With DFT-PBEsol, we obtain for CoTiGe in P6_3mc a bulk modulus of 167 GPa.
Calculations on Ni3Co2Si10 in Immm with MACE-MPA-0 (machine-learned potential) yield a bulk modulus of 183 GPa.
With hybrid DFT (HSE06), we obtain for SnAlZnSc in Pmmm a bulk modulus of 76 GPa.
With DFT-PBEsol, we obtain for Ti2VSi2C5 in P3m1 a bulk modulus of 192 GPa.
With PET-OMat-S (machine-learned potential), we obtain for CuK5P2 in R-3m a bulk modulus of 19 GPa.
Calculations on Al9Ag2Cu4 in P-1 with PET-MAD-S 1.6 (machine-learned potential) yield a bulk modulus of 98 GPa.
With DFT (r2SCAN), we obtain for MnLiNaS2 in Cm a bulk modulus of 41 GPa.
With DFT-PBEsol, we obtain for Ni2RuAgC in P4/mmm (in the MgRuNi2C lattice) a bulk modulus of 252 GPa.
With DFT-PBEsol, we obtain for Ca4PS2Cl in I4/mmm a bulk modulus of 53 GPa.
Calculations on Hf4Mn in I4/m with DFT (r2SCAN) yield a bulk modulus of 119 GPa.
Calculations on CsRb3P2Cl10 in Pmm2 with PET-MAD-S 1.6 (machine-learned potential) yield a bulk modulus of 13 GPa.
Calculations on ordered In0.25Al0.75P0.5Sb0.5 in Cmm2 with SG4 yield a bulk modulus of 65 GPa.
Calculations on FeBe4Si in F-43m with BEEF-vdW yield a bulk modulus of 175 GPa.
With CHGNet 0.3.0 (machine-learned potential), we obtain for MnCaBa2O6 in Fm-3m a bulk modulus of 96 GPa.
Calculations on L12 Ir3U with DFT (LDA) yield a bulk modulus of 314 GPa.
Calculations on Cd3Ni4Fe in P4/mmm with MACE-MPA-0 (machine-learned potential) yield a bulk modulus of 117 GPa.
Calculations on Cu3Au4Ni in Pmmm with EAM (force field) (remark: doubtful: it relaxed to a cell whose proportions differ from the given one's by over 8%) yield a bulk modulus of 123 GPa.
Calculations on Ag3AuSr4 in Pmm2 with DFT (r2SCAN) yield a bulk modulus of 33 GPa.
Calculations on Mg6Te5Se in C2/m with DFT-PBEsol yield a bulk modulus of 52 GPa.
Calculations on Cu5Au6 in Immm with EAM (force field) yield a bulk modulus of 131 GPa.
Calculations on SnHf4S10 in C2/m with PET-OMAD-S+D3(BJ) (machine-learned potential) yield a bulk modulus of 47 GPa.
With DFT-PBEsol, we obtain for CdAgCr4Se8 in F-43m a bulk modulus of 77 GPa.
Calculations on SnAgPd2 in P4/mmm with DFT (r2SCAN) (remark: doubtful: it relaxed to a cell whose proportions differ from the given one's by over 8%) yield a bulk modulus of 137 GPa.
Calculations on In7P2As2Sb3 in R3m with MACE-MPA-0 (machine-learned potential) yield a bulk modulus of 47 GPa.